* bare W(110), Ti atom (in Cl3Ti; bonded to 3 Cl, and to 4 W of the surface) of the adsorbed product of the step TiCl4 → TiCl3* + Cl*, coverage 0.88 per nm²: r2SCAN+rVV10 (remark: the product may have lower forms) shortest bond length Ti-Cl 2.22 Å, longest bond length Ti-Cl 2.34 Å, shortest bond length Ti-W (to the surface) 2.64 Å, longest bond length Ti-W (to the surface) 3.27 Å, height above the adsorbate-free surface's top heavy atom 2.3 Å